Computed values

## NbMoS4 (Pmmn)
mBEEF results
remark: doubtful: it includes the strain energy of another functional's geometry
formation energy: -0.94 eV/atom

## PdPu (Pnma)
PET-OMat-S (machine-learned potential) results
formation energy: -0.51 eV/atom

## silver aluminum sulfide (P4_2/m)
DFT-HSE06 results
formation energy: -0.84 eV/atom

## ScSbSeTe2 (R3m)
optB88-vdW results
remark: doubtful: it includes the strain energy of another functional's geometry
formation energy: -0.81 eV/atom

## Ti5Ge2Si3 (P2/m)
r²SCAN+rVV10 results
remark: doubtful: it includes the strain energy of another functional's geometry
formation energy: -0.51 eV/atom

## Ta2TiGe2 (P4/mbm)
DFT-r2SCAN results
formation energy: -0.47 eV/atom

## BiAuRb2 (Cmcm)
DFT (LDA) results
remark: doubtful: it includes the strain energy of another functional's geometry
formation energy: -0.42 eV/atom

## K5HBr4 (R-3m)
DFT-r2SCAN results
formation energy: -1.70 eV/atom